Computed values

Cs2ScAgF6 [Fm-3m], neutral Ag vacancy, 40-atom cell | r2SCAN meta-GGA | mean outward shift of the defect site's first shell of neighbours 0.063 Å | largest shift of a host atom 0.118 Å
SrRuSi3 [I4mm] | HSE06 hybrid DFT | density of states within about 0.2 eV of the Fermi level 0.377 states/eV per atom
Y2Pt9Ag [P4/mmm], neutral Ag-on-Pt antisite (site 4 of 4), 24-atom cell | HSE12s | density of states within about 0.4 eV of the Fermi level 0.568 states/eV per atom
BaAg2Sn2 (100) surface [I4/mmm], film thickness 9.6 Å | PBEsol+D3(BJ) (remark: doubtful: it includes the strain energy of another functional's geometry) | surface energy 1.12 J/m²
SrZnO2 (strontium zincate) [P3_121], (10-10) slab, film thickness 16.3 Å | GGA-PBEsol | ionization energy 4.35 eV
Rh2In9 [P2_1/c], Co_{Rh}, sublattice concentration 1/8 | r2SCAN+rVV10 | density of states within about 0.4 eV of the Fermi level 0.314 states/eV per atom
α-arsenic(III) telluride [C2/m] | rev-vdW-DF2 | computed widest gap near the Fermi level 0.308 eV | computed gap between filled and empty levels 0.308 eV; vs measured: band gap = 1.0 eV (monoclinic, 0 K)
Hf4NO [P-1], B_{i}[0], 36 atoms per supercell, pure elements as reference | r2SCAN meta-GGA | formation energy -0.38 eV
Co3Ni8 (100) surface [C2/m], film thickness 11.3 Å | DFT-LDA (remark: doubtful: it includes the strain energy of another functional's geometry) | surface energy 3.48 J/m²
NiAs-type magnesium telluride (11-20) surface, film thickness 8.4 Å | GGA-PBEsol | surface energy 0.36 J/m²
Hf2Al2Si2C5 [R3m], neutral Al-on-Hf antisite (6-fold site), 44-atom cell, from the pure elements | SevenNet-0 (machine-learned potential) | formation energy 2.52 eV
Sc2IrO6 (001) surface [P4_2/mnm], film thickness 4.7 Å | HSEsol+SOC (remark: doubtful: it includes the strain energy of another functional's geometry) | surface energy 1.73 J/m²
K2TlAgH4 [Imm2] | r2SCAN meta-GGA | formation energy -0.12 eV per atom
Ca2Cu3Ga (10-10) surface [P6_3/mmc], film thickness 4.6 Å | r2SCAN meta-GGA | work function 2.65 eV
ordered In0.125Ga0.625Al0.25N [C222], H_{i}[0], 32-atom supercell | HSE06 hybrid DFT | computed widest gap near the Fermi level 2.907 eV | computed gap between filled and empty levels 0.000 eV
Pd2AuCu2 (001) surface [C2/m], film thickness 4.3 Å | r2SCAN meta-GGA | density of states within about 0.2 eV of the Fermi level 0.489 states/eV per atom
M-yttrium orthotantalate, Na_{Y}, sublattice concentration 1/4 | GGA-PBEsol | net spin moment of the cell 1.986 μB | largest spin moment on one atom 0.425 μB
Au6In2Sn [C2/m], In_{Au}[0] (next to 5 Au, 4 In and 1 Sn), 27-atom supercell | HSE06 hybrid DFT | density of states within about 0.4 eV of the Fermi level 0.283 states/eV per atom
In4N2PAs [R3m], O substituting for N (site 2 of 2), 1 in 8 | r2SCAN meta-GGA | lattice constant a 3.891 Å | lattice constant c 38.49 Å | mean distance from the doped site to its 4 nearest neighbours 2.351 Å | change in volume per atom 0.793 %
TaTiMoAl8Ni [P3m1] | EAM (force field) (remark: doubtful: it relaxed to a cell whose proportions differ from the given one's by over 8%) | bulk modulus 98 GPa
In2SSeTe, Se_{Te}[0] in a sheet, 35-atom supercell | HISS | computed widest gap near the Fermi level 0.329 eV | computed gap between filled and empty levels 0.329 eV
W2Mo2STe7 [P1], Sb substituting for Te (site 6 of 7), 1 in 14 | r2SCAN+rVV10 | lattice constant a 3.491 Å | lattice constant b 6.056 Å | lattice constant c 14.43 Å | mean distance from the doped site to its 3 nearest neighbours 2.770 Å | change in volume per atom -0.459 %
Ti3FeRh2 [P4/mmm], (110) surface, 4.1 Å film | DFT-LDA | computed band gap 0.00 eV
Ta2NbGe2 (100) surface [P4/mbm], film thickness 10.2 Å | r2SCAN meta-GGA | work function 4.47 eV
Ti3Ir2Zn3 (10-10) surface [P-62m], film thickness 12.0 Å | GGA-PBEsol | work function 4.18 eV
AgGaOS (110) surface [P2_1/c], film thickness 9.2 Å | r2SCAN meta-GGA | ionization energy 6.00 eV
TiNb2Zn6 [P6/mmm], neutral H interstitial, 27-atom cell, from the pure elements | PET-OMAD-S (machine-learned potential) | formation energy 0.18 eV
HfNb2Mo8 (110) surface [C2/m], film thickness 9.3 Å | r2SCAN+rVV10+SOC | work function 3.82 eV
La3FeAl3Si2 [P-62m] | r2SCAN meta-GGA | volume 21.7 Å³ per atom
Y4Zr4Bi3Sb [Amm2] | PET-OMat-S (machine-learned potential) | transverse speed of sound in a polycrystal 2.137 km/s | elastic Debye temperature 238.7 K
wolframite-type nickel(II) molybdate, Mn_{Ni}, sublattice concentration 1/4 | r2SCAN meta-GGA (remark: not the ground state) | lattice constant a 4.614 Å | lattice constant b 5.677 Å | lattice constant c 4.882 Å | mean distance from the doped site to its 6 nearest neighbours 2.091 Å | change in volume per atom 1.636 %
V5S8 (pentavanadium octasulfide) [C2/m], Cl_{V} (site 3 of 3), sublattice concentration 1/10 | HSE06 hybrid DFT (remark: doubtful: the cell isn't fully relaxed) | substitution energy 4.00 eV